Calculated properties

Compound  Symmetry  Functional  Remark  Result
BaTiIrO6  No. 149  r2SCAN  the magnetic order is undecided  maximum on-site magnetic moment 1.15 Bohr magnetons; saturation magnetic polarisation J<sub>s</sub> 0.00 T
NbMoMnB2  P4/mbm  r2SCAN  -  maximum on-site magnetic moment 2.85 Bohr magnetons; saturation magnetic polarisation J<sub>s</sub> 0.52 T; magnitude of the spin polarisation of the Fermi-level density of states 32 %; energy gain of the FM state over the most stable alternative spin configuration 7 meV per magnetic atom